Simulation summary

compound  symmetry  system  functional  remark  result
TiC  Fm3̄m  interstitial Cd (Cdᵢ) diffusion  r2SCAN  -  cadmium Bader net charge in the minimum-energy state -0.07 e; magnetic moment of Cd in the lowest-energy state 0 μ_B; defect-induced volume change upon relaxation, lowest-energy state 22.6 Å^3; shortest Cd-C distance in the lowest-energy state 2.33 Å; shortest Cd-Ti distance in the lowest-energy state 2.41 Å
clean Si₀.₂₅Ge₀.₇₅(001)(2×1)  -  band of the Si-H stretch of SiH bonded to two Cl and Si (one mode per cell) at the reacting site after the step SiH2Cl2(g) → SiHCl2* + H* (at the two atoms of one dimer (bare Si and bare Si)), 2.5 nm² surface cell  PBEsol  not checked against measurements; the product may have lower forms  per-cell infrared absorption intensity for light polarized normal to the surface 1.2 km/mol
amorphous In-Ga-Zn oxide (In:Ga:Zn = 10:1:1)  -  In atom (bonded to 5 O; 2.79 Å from the defect) at an O vacancy with one H 2.7 Å away (charge -1; as H on metal; the missing O was bonded to 3 In; the metals nearest to the vacant site are Ga at 1.6 Å, In at 2.1 Å, In at 2.1 Å, In at 2.2 Å and In at 3.9 Å)  LAK on r2SCAN geometries  such values missed their lab check, which had only other elements; a learned potential made the glass; it may ionize in a larger cell; metals trap two of the electrons, and in HSE06 such forms are almost never as stable as charge +1  C_Q(¹¹⁵In) -173 MHz
monoclinic As₂Te₃  -  Pdᵢ  DD-RSH-CAM  a lower state may be missing; spin-orbit coupling matters here, and is left out; less sure for a partly filled d or f shell; a charge may not be stable; this method missed its lab check  transition level ε(+/0) measured from the VBM 0.09 eV; transition level ε(+/0) measured down from the CBM 0.51 eV
amorphous In-Ga-Zn oxide (In:Ga:Zn = 3:1:2)  -  In atom (bonded to 5 O; 3.41 Å from the defect) at interstitial H (charge +1; as a hydroxyl; nearest metals In at 2.5 Å, Ga at 2.5 Å, In at 2.6 Å, In at 2.7 Å and Zn at 2.8 Å)  r2SCAN  such values missed their lab check, which had only other elements; a learned potential made the glass  C_Q(¹¹⁵In) 207 MHz; electric field gradient asymmetry parameter 0.66
the gas-phase protolysis SiH2Cl2 + CH3C(O)OH → SiH2ClOC(CH3)(O) + HCl  -  -  transition-state theory with Eckart tunneling on ωB97M-V//ωB97X-D3(BJ)  this method missed its lab check on rates  log10(k_∞/cm³ molecule⁻¹ s⁻¹) at 100 °C -22.2; log10(k_∞/cm³ molecule⁻¹ s⁻¹) at 200 °C -20.7; log10(k_∞/cm³ molecule⁻¹ s⁻¹) at 300 °C -19.7; log10(k_∞/cm³ molecule⁻¹ s⁻¹) at 400 °C -19.0
bare, unpassivated (100) TiN  -  Ti atom (bonded to 4 Br, and to N of the surface) of intact adsorbed TiBr4, surface coverage 0.86 nm⁻²  PBEsol ΔSCF on r2SCAN+rVV10 geometries  its lab check passed, but had no case like this; its calibration, in a metal, may not carry over; less sure for a transition metal in a compound  E_B(Ti 2p3/2) (E_F = 0, calibrated to one experimental line) 454.72 eV
bixbyite In2O3  Ia-3  N on O's site next to Ti on In's site, charge +2, on the In site with 6 O at 2.13 to 2.23 Å, atom: O with 1 N at 1.51 Å, 1 Ti at 1.99 Å and 2 In at 2.46 to 2.48 Å, 1.5 Å from the defect  PBEsol ΔSCF on r2SCAN geometries  such values missed their lab check  O 1s core-electron binding energy shift (ΔCEBE) relative to the pristine lattice 2.46 eV
TiSi  Pnma  randomly distributed substitutional F on Si sites, concentration 12% on the silicon sublattice, 6.2 per 100 sites overall  LDA on PBEsol geometries  many defects may have changed form on relaxing  density of states at the Fermi level 0.48 states/(eV atom)
A-La₂O₃  -  N_O–Si_La complex, charge -2, at a 6-fold site of O, C1 but nearly Cs symmetry, atom: the defect's Si, with 2 O, 1 N and 4 La as neighbours  r2SCAN  -  highest local vibrational mode (LVM) frequency with only this atom allowed to move 444 cm^-1; Einstein-oscillator wavenumber ν̃_E for one atom vibrating along its second-stiffest axis in an otherwise rigid lattice 431 cm^-1; Einstein wavenumber along the softest principal axis (all other atoms fixed) 408 cm^-1
regular Si–Si bond with an extra N near the interface of SiO₂ on Si₀.₅Ge₀.₅(001) strained to the silicon lattice  -  at a depth of 1.6 Å in the Si₀.₅Ge₀.₅ from interface 1  HSE06  one site in one model; its rebonding leaves an atom further out short of a bond  M_tot (spin) for charge state 0 1 μ_B; nearest-neighbour distance of the N atom (N–Si), q = 0 1.726 Å; q_IAO(N), charge state 0 -1.09 e; Hirshfeld spin on the main spin-bearing atom, Ge, q = 0 0.35 μ_B
α-Al2O3  R-3c  C on O's site next to interstitial H, net spin 1 μB at charge +2 and 0 μB at charge +1, in a metastable form at charge +2  HSE06  one charge is never the lowest (negative U); such values missed their lab check  0 K emission peak width (FWHM) for capture of a CBM electron by the +2 charge state 0.90 eV
splitting of an adsorbed H₂ molecule into 2 H adatoms on O-precovered Rh(211), O coverage 7.5 nm⁻²  -  supercell area of 1.07 nm²  harmonic transition-state theory on rev-vdW-DF2  this method missed its lab check on clean surfaces' barriers  200 °C forward rate constant, log10(k/s⁻¹) 13.0; 300 °C forward rate constant, log10(k/s⁻¹) 13.0; 400 °C forward rate constant, log10(k/s⁻¹) 13.0; log10 of the reverse rate coefficient in s⁻¹ per surface site at 300 °C, for unit coverages of the reacting species 10.3
HfSiO₄  I4₁/amd  P_Si–Ti_Hf complex, charge -1, spin 1, about Cs symmetry, nucleus: P with 4 O at 1.51 to 1.56 Å, part of the defect, 3.17 Å from the atom with the most spin  DD-PBE0 on HSE06 geometries  -  spin-up minus spin-down electron count in the atom's Voronoi cell 0.003 electrons
cubic Y2O3  Ia-3  Zn on Y's site, on the Y site with 6 O neighbours at a mean 2.28 Å, net spin 0 μB at charge -1 and 1 μB at charge -2  HSE06  it has rearranged away from the named sites; one charge is never the lowest (negative U); one vibration describes it poorly; the host also self-traps holes; such values missed their lab check  emission FWHM at 0 K for hole capture in charge state -2 0.52 eV
reaction RuO(cymene)* → RuO* + cymene* on Ru(10-11)  -  cymene: p-cymene  harmonic transition-state theory on RPBE//rev-vdW-DF2  the barrier may be far too high, as the path may not begin at the reactant's lowest pose  log10 of the reverse rate coefficient in s⁻¹ per surface site at 300 °C, for unit coverages of the reacting species 2.9
wurtzite Al₀.₈₆Sc₀.₁₄N(0001) capacitor with shorted WSi₂(110) electrodes  -  8 cation planes thick, ordered alloy with zigzag chains of the rarer cation, tetragonal WSi2 strained to fit the film, abrupt single-domain model  r2SCAN+rVV10  this method missed its lab check; the electrode is strained by up to 7.7%; an electrode reconstructed; includes any change in the interface's bonding  change in electron barrier height on polarisation reversal (pointing away from the electrode minus towards it) -0.43 eV; λ_eff of the electrode/film interface -0.015 Å
MgO  Fm3̄m  N_O, net spin moment: 1 μB for charge +4, 0 μB for charge +3  r2SCAN  it has rearranged away from the named sites; the spin is unsure; an unsure charge correction; one charge would lose its carrier to a band; from an extrapolated curve; such values missed their lab check  structural relaxation energy of the q = +4 state from the atomic positions of the q = +3 state 1.38 eV; Huang–Rhys factor S for relaxation in charge state +4 from the geometry of charge state +3 20
S at a subsurface interstitial site of the Si/Ti-terminated Ti₅Si₃(0001) surface  -  most stable subsurface site at depths of 2.15 to 4.3 Å, 2.1 S per nm²  rev-vdW-DF2  -  greatest distance moved by a host atom 0.17 Å; host strain energy E_strain 0.34 eV
a Ga dangling bond (backed by three N) near the interface of SiO2 on the polar faces of GaN  -  0.7 Å into the GaN from interface 1, the Ga face, (0001), of GaN against SiO2, total charge 0, reaction: among the atoms of Ga-F + H2O, a step that breaks Ga-F, Ga-O and Ga-O and forms Ga-O, Ga-O and Ga-F  HSE06  one path at one site in one model; a more direct path may be much lower; not checked against measurements  energy of the transition state with respect to a lone neutral passivated site and a free H₂O molecule 0.28 eV
amorphous Ga-Zn mixed oxide with a molar Ga-to-Zn ratio of 5:1  -  O atom (bonded to 3 Ga; 3.09 Å from the defect) at interstitial H (charge -1; as a hydroxyl; nearest metals Ga at 2.4 Å, Ga at 2.5 Å, Ga at 2.9 Å, Ga at 3.0 Å and Ga at 3.2 Å)  LAK on r2SCAN geometries  such values missed their lab check; a learned potential made the glass; metals trap two of the electrons; includes a lasting rearrangement of the glass  oxygen-17 quadrupolar coupling C_Q 5.47 MHz
ZrO₂(1̄11) (monoclinic, clean surface)  -  N atom (bonded to 2 C and Si) of intact adsorbed SiH3(NiPr2), surface coverage 0.75 nm⁻²  PBEsol ΔSCF on r2SCAN+rVV10 geometries  its lab check passed, but had no case like this  N 1s core ionization energy (relative to the vacuum level of the surface with no adsorbate, calibrated using one experimental peak) 403.09 eV
polar orthorhombic (Pca21) Hf0.5Zr0.5O2 with Sr on 3.12% of the cation sites and compensating vacancies on 1.56% of the O sites  -  clamped to the polar phase's (111) plane at -3% biaxial strain, in its own lowest orientation, one quasi-random Zr16Hf15SrO63 cell  r2SCAN+rVV10  not checked against measurements  total energy relative to the ferroelectric orthorhombic (Pca2_1) film -0.1 meV per formula unit
wurtzite AlN  P6₃mc  Be_Al–Hᵢ complex, charge 0, C3v symmetry, local vibrational mode: the only one, mainly a stretch of N-H  r2SCAN  -  proportion of the vibrational mode's kinetic energy localised on the hydrogen of the defect 0.94; mode kinetic energy fraction on N at 1.01 Å from the defect's H 0.06; angle between the c axis and the displacement of the defect H atom 0 °
short-circuited Pt(111)/Hf₀.₅Zr₀.₅O₂(111)/Pt(111) capacitor with the film in the ferroelectric Pca2_1 phase  -  6 cation planes thick, ordered alloy, fcc Pt strained to fit the film, abrupt single-domain model, polarization counted from cubic fluorite, with 1/2 O removed and 1/2 N added for each outermost cation at its top interface, polarized toward the top interface  RPBE on r2SCAN+rVV10 geometries  not checked against measurements; an electrode reconstructed  out-of-plane internal field E_int in the film (positive if parallel to the polarization) -1.1 MV/cm
the aqueous cleavage of the B-O bond of B(OH)2-OSi(OH)3 (a cluster model of borosilicate glass) by HF2⁻  -  no further explicit waters, etchant at 1 mol/L, associative path  ωB97M-V/SMD//B3LYP-D4  this method missed its lab check; with so few waters the separated reactants lie too high, so the etchant seems too reactive  free energy of the pre-reaction complex with respect to the isolated reactants at 25 °C -11.1 kJ mol⁻¹; free energy of TS1 (B–F formation with H transfer) relative to the isolated reactants at 25 °C 18.6 kJ mol⁻¹; G_rel of the intermediate (adduct, 25 °C, separated reactants as reference) -12.8 kJ mol⁻¹; ΔG(TS2, B–O cleavage + H transfer) vs. separated reactants at 25 °C 42.8 kJ mol⁻¹; Gibbs free energy of the product complex relative to the separated reactants at 25 °C -31.1 kJ mol⁻¹
ZnGaInO₄  P2/m  W_In, Ga and Zn ordered in rows, charge +2, spin 1/2, on the In site with 6 O at a mean 2.19 Å, about Ci symmetry, nucleus: W with 6 O at 1.92 to 2.04 Å, part of the defect and with the most spin  DD-PBE0 on HSE06 geometries  transition-metal guests' couplings missed their lab check; sensitive to the k-mesh; the orbital term is left out, and may be large; the isotropic part lacks core polarization  anisotropic ¹⁸³W hyperfine coupling constant b (A∥ = a + 2b) -33.2 MHz
GaSb (F-43m) with Si replacing 3.12% of the Sb atoms (5.5×10²⁰ cm⁻³)  -  ordered array of charge-neutral dopants, undoped lattice constants from r2SCAN+rVV10  r2SCAN  not checked against measurements  Δ(E_V − E_F) due to SOC for the undoped host with rigid bands at the same hole concentration p 0.173 eV
α-cristobalite SiO₂(101) surface with 4.9 single silanol groups/nm²  -  reaction O-Si(SiCl3)Cl2* + NH3 → O-SiCl2(NH2)* + SiHCl3 (co-reactant's ligand exchange; following O-H* + Si2Cl6 → O-Si(SiCl3)Cl2* + HCl; the grafted Si is bonded to one O of the surface; SiCl3 = trichlorosilyl), cell area 1.63 nm²  r2SCAN+rVV10  -  position of the slab's highest filled level on the vacuum scale following the reaction and release of any volatile product -6.99 eV; post-reaction slab LUMO (vs. vacuum, any volatile product removed) -1.55 eV; Δμ_z per cell (z outward, surface after the step minus surface before, any gaseous product removed) 0.14 e Å
CO adsorbed on Al-terminated RuAl(100) precovered with 11.2 CO per nm²  -  supercell area of 1.07 nm²  r2SCAN+rVV10//rev-vdW-DF2  the same calculation in rev-vdW-DF2 missed its lab check on clean surfaces; it binds differently on the clean surface  adsorption energy penalty vs. the clean surface (positive = weaker binding) 0.78 eV
the first transition state in the aqueous cleavage of the Si-N bond of Si(NHSiH3)(NH2)2-NH2 (a cluster model of silicon nitride) by H3PO4 with H3O⁺  -  3 further explicit waters, etchant at 1 mol/L, its parts already together, associative path; at this point: Si-O forms  ωB97M-V/SMD//B3LYP-D4  -  WBI of the Si–N bond to the leaving group 0.86; IAO charge on the central Si atom 1.78 e; q_IAO(leaving N) -1.05 e; Wiberg index of the developing Si···O bond 0.15
CoCl₂(101̄4) slab with one more CoCl₂ unit  -  reaction Co(HCOO)2* → Co(HCOO)2(g) at the added Co atom (originally bonded to 4 Cl), 1.49 nm² supercell  r2SCAN+rVV10  not checked against measurements  ΔE_des of the etch product 2.16 eV